Within PBE, HfTiGe2Si2 in F222 (+0.8% (010) biaxial strain) is found to have a density of states within about 0.2 eV of the Fermi level of 0.359 states/eV per atom, an energy relative to the unstrained cell of 2.132 meV/atom and a mean in-plane stress, positive in tension of 2.810 GPa.